| crystal | space group | system | theory | remark | result |
|---|---|---|---|---|---|
| tetragonal FeRhPt | I4mm | under +3.6% shear between [001] and [100] | WC | not the ground state | density of states within about 0.2 eV of the Fermi level 1.316 states/eV per atom; mean Fermi velocity 3.422 10⁵ m/s; spin polarisation near the Fermi level 25.59 %; largest spin moment on one atom 2.550 μB |
| tetragonal Co4Ag3 | I4/mmm | - | HSE | doubtful: it includes the strain energy of another functional's geometry | formation energy 0.18 eV/atom |
| LiBaCoH6 | F-43m | - | PBEsol+DMFT | - | largest lasting moment of a d shell in the paramagnet 0.000 μB; largest instantaneous moment of a d shell 1.190 μB |
| tetragonal WFe2Ni | P4/mmm | biaxially strained by -1.6% in the (001) plane | PET-OMat-S (machine-learned potential) | - | energy relative to the unstrained cell 5.955 meV/atom; mean in-plane stress, positive in tension -5.344 GPa |